DFT results

Compound  System  Functional  Remark  Mean length of the stretching bonds [Å]
Si (001) (2×1 phase, H-capped elsewhere)  band of the Ge-Si stretch of SiH2 bonded to Cl and Ge (one mode per cell) at the reacting site after the step SiH2Cl2(g) → SiH2Cl* + Cl* (at neighbouring atoms of two dimers in one row (bare Ge and bare Ge)), A_cell = 2.4 nm²  rev-vdW-DF2  the product may have lower forms  2.396
α-cristobalite SiO2(101) with 4.9 single silanols per nm²  band of the O-H stretch of weakly hydrogen-bonded OH bonded to Si (the lower in wavenumber of 2 such; one mode per cell) at the reacting site before the step O-MoCl4* + H2O → O-MoCl3(OH)* + HCl (earlier: MoCl5 binds at O-H and loses Cl as HCl), 1.6 nm² cell  rev-vdW-DF2  -  0.981
β-Si3N4(0001) surface terminated with 6.0 NH2 and 6.0 NH per nm²  band of the antisymmetric N-H stretch of hydrogen-bonded NH2 bonded to N (mixed with the N-H stretch of NH bonded to Mo and N; one mode per cell) at the reacting site after the step N-MoF5* + N2H4 → N-MoF4(NHNH2)* + HF (earlier: MoF6 binds at N-H and loses F as HF; one surface proton had also moved), A_cell = 1.5 nm²  PBEsol  the product may have lower forms  1.028